We ran HISS on ordered In0.625Al0.375N (space group Cm, No. 8) and found that its volume is 13.1 Å³/atom. We ran DFT (r2SCAN) on ordered Mo0.5W0.5O3 (space group Pma2, No. 28) and found that its volume is 14.1 Å³/atom. When Al2As3PSr3 (space group C2, No. 5) (+2.4% uniaxial strain along [100]) is calculated with BEEF-vdW, the volume is 27.5 Å³/atom. When MgAl2Se4 (space group P-42m) is calculated with r²SCAN+D4, the volume is 24.9 Å³/atom. We ran optB88-vdW on chalcopyrite AlCuTe2 and found that its volume is 28.8 Å³/atom. We ran MS-B86bl on CsIr3Rb2S6 (space group Cm, No. 8) and found that its volume is 22.0 Å³/atom. We ran optB86b-vdW on Ga2Sb (space group P6_3/mmc, No. 194) and found that its volume is 22.2 Å³/atom. When Ag2GeMgS4 (space group I-42m, No. 121) is calculated with hybrid DFT (HSE06), the volume is 22.6 Å³/atom.